Task: estimate the vdW-DF3-opt1 result for RbIrS2 [#166].
Answer: directional harmonic mean hole mass ⟨1/mh*⟩⁻¹ 0.802 m_0

Task: estimate the DFT (r2SCAN) result for Fr3ScF6 [#87] (remark: doubtful: two programs disagree under PBEsol).
Answer: directional harmonic mean hole mass ⟨1/mh*⟩⁻¹ 3.522 m_0